Calculated properties

Formula; Space group; Theory; Result
C12H23NO4; Cc; r2SCAN+rVV10 shifted to the HSE06 gap; "refractive index at 589 nm for light polarized at 14° to a 1.54; refractive index n for 589 nm light polarised at 37° to the c axis 1.58; refractive index at 589 nm for light polarized along b 1.61"
FeBPO₄(OH)₂; P3₂21; r2SCAN+U shifted to the HSE06 gap; "ordinary-ray index of refraction at a wavelength of 589 nm 1.64; index of refraction along c at a wavelength of 589 nm 1.68"